First-principles data

a-Si<sub>3</sub>N<sub>4</sub> with 4.3 NH<sub>2</sub>/nm² and 4.3 NH/nm², reaction N-H* + BuCHCH2 → N-(BuCHCH2·H)* (BuCHCH2 = 1-hexene), 1.16 nm² cell by r2SCAN+rVV10 (remark: its edge-sharing tetrahedra may be unusually reactive; one patch of a glass that a learned potential made; the slab has a lower form) -> r(H–C) for the bond formed, product structure 1.09 Å, r(C–N) for the bond formed, product structure 1.47 Å
model SiOCH: methylated a-SiO<sub>2</sub>, 2.8 Si-CH<sub>3</sub> nm⁻², 1.4 OH nm⁻², reaction O-H* + IiPr → O* and (IiPr·H)* (IiPr = 1,3-diisopropylimidazol-2-ylidene), 1.45 nm² cell by r2SCAN+rVV10 (remark: one patch of a glass that a learned potential made; the slab may have a lower form) -> r(H–C) for the bond formed, product structure 1.12 Å